| formula | case | method | remark | weakening of adsorption relative to the clean surface (positive if weaker) [eV] |
|---|---|---|---|---|
| CH3CH(CH3)OH adsorbed on Mo(110) precovered with 1.1 PhMe per nm² | 1.75 nm² cell | rev-vdW-DF2 | this method missed its lab check on clean surfaces; the clean surface's cell may differ in width | 0.12 |